HSE06 hybrid DFT run on RbCuAg2Se2 (space group C2/m) finished: effective mass of electrons = 0.41 m_e
HSE06 hybrid DFT run on lithium niobium oxide (LiNb₁₃O₃₃) (space group C2/m, No. 12) finished: effective mass of electrons = 0.84 m_e
BEEF-vdW run on Al₇P₆Sb (space group Cm, No. 8) (remark: doubtful) finished: effective mass of electrons = 0.35 m_e
mBEEF run on tin titanium oxide (Sn₂TiO₄) (space group P4₂/mbc, No. 135), uniaxial strain ε = -3% along [110] finished: effective mass of electrons = 1.45 m_e